Calculations on the La–vacancy pair in polar HfO2 (four-coordinated vacancy site, Δμ(O) = −2 eV) with HSE06 (remark: Fermi level 2 eV below the conduction edge) yield a formation energy of the defect of 3.81 eV.